compound  space group  system  functional  result
MgO  Fm-3m  PKA on the Mg sublattice, struck atom bonded to 6 O, 81 eV transferred, single event, 184 atoms per cell, 0 K, initial momentum along [-1 -0.15 0.14], 12° off the direction to a bonded atom, O lying 2.0 Å downrange at a lateral offset of 0.4 Å  r2SCAN molecular dynamics  distance of the struck atom from its site (at 34.13 fs) 2.96 Å; distance of the struck atom from its site (at 52.39 fs) 3.17 Å; distance of the struck atom from its site (at 76.65 fs) 2.99 Å; distance of the struck atom from its site (at 114.34 fs) 2.95 Å; distance of the struck atom from its site (at 173.14 fs) 3.48 Å; distance of the struck atom from its site (at 257.46 fs) 4.37 Å
Si  Fd-3m  recoiling Si atom, bonded to 4 Si, 144-atom cell at 0 K, kicked along [0.77 -1 0.16], 43° from pointing at a bonded neighbour, on a line that passes 0.7 Å from the Si atom 3.8 Å ahead, one trajectory after a recoil of 14.3 eV  r2SCAN molecular dynamics  distance of the struck atom from its site (at 38.06 fs) 2.67 Å; distance of the struck atom from its site (at 57.57 fs) 3.30 Å; distance of the struck atom from its site (at 84.37 fs) 3.82 Å
Si3N4  -  recoiling Si atom, β-Si3N4 structure, bonded to 4 N, 182-atom cell at 0 K, kicked about 3° off [10-10], 51° from pointing at a bonded neighbour, on a line that passes 1.1 Å from the Si atom 2.8 Å ahead, one trajectory after a recoil of 35.7 eV  r2SCAN molecular dynamics  distance of the struck atom from its site (at 37.35 fs) 2.97 Å; distance of the struck atom from its site (at 57.41 fs) 3.25 Å; distance of the struck atom from its site (at 83.81 fs) 3.28 Å; distance of the struck atom from its site (at 125.07 fs) 2.96 Å; distance of the struck atom from its site (at 185.96 fs) 2.71 Å
SiC  P63mc  recoiling C atom, 4H polytype, on one of the polytype's inequivalent sites, bonded to 4 Si, 192-atom cell at 0 K, kicked along [-0.03 -0.97 1 0.8], 57° from pointing at a bonded neighbour, on a line that passes 1.6 Å from the Si atom 4.1 Å ahead, one trajectory after a recoil of 22.6 eV  r2SCAN molecular dynamics  distance of the struck atom from its site (at 272.11 fs) 3.80 Å; distance of the struck atom from its site (at 407.2 fs) 3.68 Å